DFT results

crystal, space group, system, theory, remark, effective mass of electrons [m_e]
PbCdSSe, P3m1, +1% uniaxial deformation along [11-20], SCAN, doubtful, 0.28
NaBaLaTeO6, F-43m, -, DFT (r2SCAN), doubtful, 6.04
In4Cl3Br, P4/mmm, -, optB88-vdW, doubtful, 0.19
SnSiC2, P3m1, "P3m1 chemical order, 38% hetero-pairs", DFT (PBE), -, 0.39
CdZn4Se5, R3m, -, DFT (PBEsol), -, 0.08
Pb3Zr2O7, I4/mmm, -, DFT (PBE), -, 0.42
YScIn2N4, Fmmm, -, DFT (PBE), -, 0.19
TiYLu2O6, R32, -, DFT (PBE), doubtful, 3.44
LiNbO3-type LiTaO3, -, -1.2% (0001) biaxial strain, DFT (PBE), -, 1.02
Sr2ZrPbO6, P4/mmm, -, DFT (PBE), -, 0.21
Cd2ZnTe3, Cm, +0.5% uniaxial deformation along [001], mBJ, -, 0.15
brizziite (NaSbO3), -, "ε_biax = +1% in the (0001) plane, all other strains zero", DFT (r2SCAN), -, 0.40
Li3BiTe3, R3c, -, DFT (PBEsol), -, 0.37
rock salt MgO, -, -, GLLB-SC, -, 0.41
Pb6SeTe5, P2/m, -, DFT (PBEsol), doubtful, 0.12
WMoS2Se2, Cm, +0.75% (100) biaxial strain, GFN1-xTB (tight binding), doubtful: it relaxed to a cell whose proportions differ from the given one's by over 8%, 0.99
WMoSe2Te2, P3m1, at 1 GPa, PBE+D3(BJ), -, 0.44
Zr2S3Se, P3m1, at the lattice parameters of Sn2S3Se, optB88-vdW, -, 0.74
Y6AlGaN8, C2/m, -, DFT-LDA, doubtful, 0.25
In5AlP4As2, Cm, -, DFT (r2SCAN), -, 0.08
ScInAlN3, Imm2, "+2.4% uniaxial strain along [001], other dimensions held", AM05, -, 0.51
PbCdSn2S4, C2/m, -1.5% (100) biaxial strain, DFT-LDA, doubtful: the gap is so narrow that the bands may be inverted, 0.23
HgZn4Se4Te, Imm2, -2.4% (001) biaxial strain, PBEsol+D3, -, 0.07
Pb2ScTaS6, C2/m, +1% uniaxial deformation along [100], DFT (PBE), doubtful, 0.45